First-principles data

monoclinic KMn4O8 (space group No. 12) by PBE+U -> formation enthalpy -1.95 eV/atom